{"compound": "VRh", "space_group": "P2/m", "method": "r²SCAN+rVV10", "DOS within ~0.4 eV of EF [states/eV per atom]": 0.746}
{"compound": "HfTi4S4Se6", "space_group": "P3m1", "method": "v2-sregTM", "DOS within ~0.4 eV of EF [states/eV per atom]": 0.318}
{"compound": "BaSrMn2Sn2Sb2", "space_group": "Amm2", "method": "LDA", "DOS within ~0.4 eV of EF [states/eV per atom]": 0.775, "spin polarization near the Fermi level [%]": -32.33, "maximum spin magnetic moment on a single atom [μ_B]": 3.523}
{"compound": "Mg3Sc6HfTi2", "space_group": "Cmmm", "method": "HSE06", "DOS within ~0.4 eV of EF [states/eV per atom]": 0.695, "ω_max(Γ) of the simulation cell [cm⁻¹]": 255.4, "E_mix (ref. MgSc2Hf and MgSc2Ti, both P4/mmm) [meV atom⁻¹]": 7.475}